Simulation summary

Nb substitutional at the Se site of freestanding single-layer 2H-WSe₂ / HSE06 (remark: not checked against measurements) / formation energy when neutral (from bcc Nb and solid Se): 4.21 eV
free-standing 1T-PtSe₂ monolayer with Cr at the Pt site / rev-vdW-DF2 (remark: not checked against measurements) / formation energy when neutral (from bcc Cr and fcc Pt): 0.33 eV
Cr_Mo–H_ad complex in free-standing monolayer 2H-MoS₂ / rev-vdW-DF2 (remark: not checked against measurements) / formation energy when neutral (from bcc Cr, H2 gas and bcc Mo): 1.85 eV
Ge substitutional at the Se site of freestanding single-layer 2H-MoSe₂ / rev-vdW-DF2 (remark: a lower bound, as the guest's own compounds aren't counted; not checked against measurements) / neutral dopant formation energy in Mo-rich conditions with diamond-structure Ge as the dopant reference: 1.83 eV / neutral dopant formation energy in Se-rich conditions with diamond-structure Ge as the dopant reference: 2.75 eV
Bi substitutional at the Te site of freestanding single-layer 2H-MoTe₂ / HSE06 (remark: not checked against measurements) / E_form of the neutral defect relative to elemental solid Bi and solid Te: 1.59 eV
vanadium on W's site beside C on S's site in free-standing monolayer 2H-WS2 / rev-vdW-DF2 (remark: a lower bound, as the guest's own compounds aren't counted; not checked against measurements) / formation energy when neutral (W-rich, with V from bcc V and C from graphite): 2.40 eV / formation energy when neutral (S-rich, with V from bcc V and C from graphite): 1.15 eV
Ru adatom on a freestanding h-BN monolayer / r²SCAN+rVV10 (remark: not checked against measurements) / neutral defect formation energy (hcp ruthenium reference): 5.78 eV
an adatom of Sb on free-standing monolayer 1T-PtS2 / HSE06 (remark: a hybrid suits the metal reservoir poorly; not checked against measurements) / ΔHf (neutral, Δμ_Sb = 0, bulk Sb reference): 1.77 eV
free-standing 1T-ZrSe₂ monolayer with Ta at the Zr site / r²SCAN+rVV10 (remark: not checked against measurements) / formation energy when neutral (from bcc Ta and hcp Zr): 2.38 eV
freestanding 1T-HfSe₂ monolayer with one H adatom / HSE06 (remark: depends on the cell's size; not checked against measurements) / uncharged-defect formation energy (μ from H₂ gas): 1.27 eV
in-plane Se divacancy in free-standing puckered monolayer SnSe / HSE06 (remark: not checked against measurements) / ΔHf (neutral, Δμ_Se = 0, bulk Se reference): 4.05 eV / neutral defect formation energy (Sn-rich): 2.47 eV / neutral defect formation energy (Se-rich): 4.05 eV
Cr on Hf's site in free-standing monolayer 1T-HfS2 / HSE06 (remark: depends on the cell's size; a hybrid suits the metal reservoir poorly; not checked against measurements) / formation energy when neutral (from bcc Cr and hcp Hf): 3.97 eV